Cu2CdSiS4 (I-42m, #121), substitutional thallium impurity at the cadmium site (Tl_{Cd}), 1 out of 5 / r2SCAN meta-GGA / theoretical widest gap in the density of states around E_F 1.213 eV / theoretical energy of the lowest unoccupied state relative to the highest occupied state 0.172 eV [experiment: undoped Cu2CdSiS4 (orthorhombic, Pmn21): band gap = 2.45 eV]